Simulation summary

VTaB₄ (P6/mmm), (11-20) facet, 9.1 Å film | HSE12s | density of states N(E) averaged over approximately EF ± 0.2 eV: 0.256 states/eV per atom
Cu₄Ni₅Co (P4/mmm) | WC | density of states N(E) averaged over approximately EF ± 0.2 eV: 1.116 states/eV per atom | spin polarization around the Fermi energy: -32.88 % | maximum local spin moment: 1.671 μ_B